Simulation summary

Within r2SCAN ΔSCF on r2SCAN+rVV10 geometries, a surface Ru atom (bonded to H, 6 Al and 4 Ru, and to 2 C of the adsorbate; 0.2 Å above the adsorbate-free surface's top heavy atom; one of 2 alike) beside reacted GaEt3 (split into C2H5Ga (on Al and Ru) and 2 × C2H5 (on Ru)) on clean (110)-oriented RuAl surface (coverage 1.00 per nm²) (remark: its lab check passed, but had no case like this; other products may be lower) is found to have a ΔBE(Ru 3d5/2) vs. the substrate peak of 0.48 eV, a Ru 3d5/2 core-level shift excluding final-state screening, relative to the same line of the substrate of 0.50 eV and a relaxation contribution to the Ru 3d5/2 chemical shift with respect to the substrate peak of -0.02 eV.